Computed values

r2SCAN+rVV10 with HSE06 band edges gives the point defect F_Se in BaYCuSe₃ (barium yttrium copper selenide) (Cmcm, orthorhombic) (8f site at (0, 0.36, 0.56), most favorable growth conditions for the defect) a ΔH_f (E_F = E_VBM + E_g/2) of 1.56 eV.
r2SCAN with HSE06 band edges predicts that interstitial H in BaCa2(CO3)2F2 (Cmcm) (in the growth that favours it most) has a ΔH_f (E_F = E_VBM + E_g/2) of 1.98 eV.
r2SCAN+rVV10 with HSE06 band edges predicts that the point defect V_Ba in Ba₃Sn₂P₄ (barium tin phosphide) (P2₁/c, monoclinic) (4e (0.23, 0.06, 0.55), under optimal growth conditions for forming this defect) (remark: further charges may be stable) has a ΔH_f (E_F = E_VBM + E_g/2) of 2.39 eV.
r2SCAN with HSE06 band edges gives the point defect N_O in Ba₄AgAuO₆ (barium silver gold oxide) (Cmcm, orthorhombic) (8e (0.15, 0, 0), under optimal growth conditions for forming this defect) a ΔH_f (E_F = E_VBM + E_g/2) of 4.17 eV.
r2SCAN with HSE06 band edges gives the point defect Hᵢ in Dy₂OS₂ (P2₁/c, monoclinic) (in the growth environment that most promotes this defect) a ΔH_f (E_F = E_VBM + E_g/2) of 1.79 eV.
r2SCAN with HSE06 band edges predicts that the point defect Si_N in beta-Ca₃N₂ (in the growth environment that most promotes this defect) (remark: further charges may be stable) has a ΔH_f (E_F = E_VBM + E_g/2) of 5.48 eV.
r2SCAN+rVV10 with HSE06 band edges predicts that a vanadium atom occupying a magnesium lattice site in ordered Mg₀.₅Cd₀.₅Te (I4̄2d, tetragonal) (in the growth environment that most promotes this defect) has a ΔH_f (E_F = E_VBM + E_g/2) of 1.13 eV.
r2SCAN with HSE06 band edges predicts that the point defect Oᵢ in LaV₂O₆(IO₃) (Pbcm, orthorhombic) (chemical potentials set by the host's decomposition products) (remark: further charges may be stable) has a ΔH_f (E_F = E_VBM + E_g/2) of 1.09 eV.
r2SCAN with HSE06 band edges predicts that the point defect V_Li in RbLiMoO₄ (rubidium lithium molybdenum oxide) (Cc, monoclinic) (in the growth environment that most promotes this defect) has a ΔH_f (E_F = E_VBM + E_g/2) of 0.87 eV.
r2SCAN with HSE06 band edges predicts that the point defect N_S in ordered Hg₀.₅Zn₀.₅S (Cm, monoclinic) (lattice site 2a (0.93 0 0.32), growth environment most favourable for its incorporation) has a ΔH_f (E_F = E_VBM + E_g/2) of 3.59 eV.
r2SCAN with HSE06 band edges gives the point defect Cl_O in zircon-type ScAsO₄ (in the growth environment that most promotes this defect) a ΔH_f (E_F = E_VBM + E_g/2) of 2.70 eV.
r2SCAN+rVV10 with HSE06 band edges predicts that the point defect O_N in C₁₁H₁₀Cu₂I₂N₂S (P1̄, triclinic) (2i, frac. coords. 0.13 0.42 0.38, atomic μ fixed by the host's decomposition phases) (remark: further charges may be stable) has a ΔH_f (E_F = E_VBM + E_g/2) of 1.78 eV.
r2SCAN with HSE06 band edges predicts that the point defect F_S in Ca₂P₂S₆ (P2₁/c, monoclinic) (4e (0.08, 0.19, 0.93), under optimal growth conditions for forming this defect) (remark: further charges may be stable) has a ΔH_f (E_F = E_VBM + E_g/2) of 1.37 eV.
r2SCAN with HSE06 band edges predicts that interstitial H in BaAl4O7 (Pnma) (in the growth that favours it most) (remark: further charges may be stable) has a ΔH_f (E_F = E_VBM + E_g/2) of 0.66 eV.
r2SCAN+rVV10 with HSE06 band edges predicts that the point defect V_Mo in W₂MoSe₂S₄ (P6̄m2, hexagonal) (in the growth environment that most promotes this defect) has a ΔH_f (E_F = E_VBM + E_g/2) of 3.48 eV.
r2SCAN with HSE06 band edges predicts that the point defect Fe_Sc in SrSc₂O₄ (strontium scandium oxide) (Pnma, orthorhombic) (4c site (0.07, 0.25, 0.39), most favorable growth conditions for this defect) (remark: further charges may be stable) has a ΔH_f (E_F = E_VBM + E_g/2) of 0.64 eV.
r2SCAN+rVV10 with HSE06 band edges gives the point defect Zr_La in La₃CuSiSe₇ (P6₃, hexagonal) (in the growth environment that most promotes this defect) a ΔH_f (E_F = E_VBM + E_g/2) of 0.99 eV.
r2SCAN with HSE06 band edges gives C on Sb's site in TmPtSb (F-43m) (in the growth that favours it most) a ΔH_f (E_F = E_VBM + E_g/2) of 4.72 eV.
r2SCAN+rVV10 with HSE06 band edges gives the point defect Sn_Sb in BaSb₂Se₄ (P2₁/c, monoclinic) (4e (0.4, 0.03, 0.59), under optimal growth conditions for forming this defect) (remark: further charges may be stable) a ΔH_f (E_F = E_VBM + E_g/2) of 0.00 eV.
r2SCAN+rVV10 with HSE06 band edges predicts that the point defect N_S in MoSeS (P3̄m1, trigonal) (in the growth environment that most promotes this defect) has a ΔH_f (E_F = E_VBM + E_g/2) of 1.22 eV.
r2SCAN with HSE06 band edges gives the point defect Hᵢ in ZnSeO₃ (Pnma, orthorhombic) (in the growth environment that most promotes this defect) a ΔH_f (E_F = E_VBM + E_g/2) of 1.78 eV.
r2SCAN with HSE06 band edges gives the point defect Na_C in cubic diamond (C) (in the growth environment that most promotes this defect) a ΔH_f (E_F = E_VBM + E_g/2) of 13.04 eV.
r2SCAN+rVV10 with HSE06 band edges gives the point defect V_Se in BiAsSe₃ (P2₁/m, monoclinic) (2e (0.58, 0.25, 0.37), under optimal growth conditions for forming this defect) (remark: further charges may be stable; By its imaginary polar vibration the perfect crystal would distort at 0 K, and these numbers are for the undistorted form) a ΔH_f (E_F = E_VBM + E_g/2) of 0.41 eV.
r2SCAN+rVV10 with HSE06 band edges gives Li on Ca's site in BaCa5Te6 (C2/m) (site 2d at 0 0.5 0.5, in the growth that favours it most) (remark: further charges may be stable) a ΔH_f (E_F = E_VBM + E_g/2) of 0.10 eV.
r2SCAN with HSE06 band edges gives the point defect C_O in SrAu₂O₄ (strontium gold oxide) (I4₁/a, tetragonal) (chemical potentials set by the host's decomposition products) a ΔH_f (E_F = E_VBM + E_g/2) of 7.86 eV.
r2SCAN+rVV10 with HSE06 band edges predicts that the point defect F_Se in ordered Mg₀.₂₅Cd₀.₇₅Se (P4̄3m, cubic) (in the growth environment that most promotes this defect) (remark: further charges may be stable) has a ΔH_f (E_F = E_VBM + E_g/2) of 1.55 eV.
r2SCAN+rVV10 with HSE06 band edges gives the point defect Zn_Hg in ordered Hg₀.₅Zn₀.₅Se (Pna2₁, orthorhombic) (in the growth environment that most promotes this defect) a ΔH_f (E_F = E_VBM + E_g/2) of 0.04 eV.
r2SCAN with HSE06 band edges predicts that O on F's site in Na4AgF5 (Immm) (site 2d at 0.5 0 0.5, in the growth that favours it most) (remark: further charges may be stable) has a ΔH_f (E_F = E_VBM + E_g/2) of 1.64 eV.
r2SCAN+rVV10 with HSE06 band edges gives the point defect V_Pt in PtN₂S₂ (C2/m, monoclinic) (chemical potentials set by the host's decomposition products) (remark: further charges may be stable) a ΔH_f (E_F = E_VBM + E_g/2) of 2.88 eV.
r2SCAN with HSE06 band edges predicts that the point defect Hᵢ in Ba₄TiN₄ (barium titanium nitride) (P1̄, triclinic) (chemical potentials set by the host's decomposition products) has a ΔH_f (E_F = E_VBM + E_g/2) of 0.28 eV.
r2SCAN with HSE06 band edges gives F on O's site in YBS3O12 (C2/c) (site 8f at 0.02 0.11 0.12, in the growth that favours it most) a ΔH_f (E_F = E_VBM + E_g/2) of 1.06 eV.
r2SCAN+rVV10 with HSE06 band edges gives the point defect V_Hg in β-HgS (in the growth environment that most promotes this defect) a ΔH_f (E_F = E_VBM + E_g/2) of 1.10 eV.